First-principles data

| compound | symmetry | theory | result |
|---|---|---|---|
| rhombohedral lithium chromium chloride LiCr3Cl8 | R-3m | r2SCAN+U+rVV10 | Cr local moment 3.27 Bohr magnetons |
| trigonal Ag3P2S8 | P-3m1 | r2SCAN+rVV10 | Ag local moment 0.25 Bohr magnetons |
| monoclinic manganese titanium telluride MnTiTe4 | P2/m | r2SCAN+rVV10 | Mn local moment 3.67 Bohr magnetons; Ti local moment 0.21 Bohr magnetons |
| tetragonal intermetallic Mn6FeCo | P4/mmm | r2SCAN meta-GGA | Fe local moment 1.60 Bohr magnetons; Co local moment 1.51 Bohr magnetons |